* clean tungsten (110) surface, reaction HfCp2Cl2 → Hf(C5H5)2Cl* + Cl* (HfCp2Cl2 = dichlorobis(cyclopentadienyl)hafnium) at a full inhibitor layer of butanethiol (bound by BuSH → C4H9S* + ½ H2; 6.1 per nm²), 1.48 nm² cell: optB88-vdW//r2SCAN+rVV10 (remark: not checked against measurements; a structure isn't fully relaxed; a surface atom is drawn up, over an unknown barrier; from a constrained structure, not a true saddle; its electronic state is in doubt) transition-state level, with the zero of energy at the separated reactants 7.02 eV, barrier height measured from the adsorbed state 7.54 eV
* clean TiN(100), (ethylcyclopentadienyl)(pyrrolyl)ruthenium adsorbed on a full inhibitor layer of aniline (bound by aniline → C6H6N* + ½ H2; 4.5 per nm²), less one molecule per cell,, 1.78 nm² cell: r2SCAN+rVV10 minimum molecule–inhibitor H–H distance 2.19 Å, Ru height of the precursor above the pristine layer's top heavy atom 2.8 Å, net QTAIM (Bader) charge of the adsorbed species 0.00 e